[HSE06 hybrid DFT] Cd3HgO14Ta4 in #53: density = 8.74 g/cm³, energy above competing phases = -3 meV/atom
[r2SCAN meta-GGA] La3ZnAlO7 in P63, (11-20) surface: adsorption energy of whole CH4 in r2SCAN = -0.26 eV